Simulation summary

PdAl4Si (space group I41/amd), neutral Si vacancy, 48-atom cell; LDA; electronic DOS in a window of about ±0.4 eV centered on the Fermi energy 0.300 states/eV per atom
Ti2TaB6 (space group No. 162), neutral tantalum vacancy (VTa), relative to the pure elements, supercell of 54 atoms; rMS-RPBEl (remark: doubtful: it includes the strain energy of another functional's geometry); formation enthalpy 2.77 eV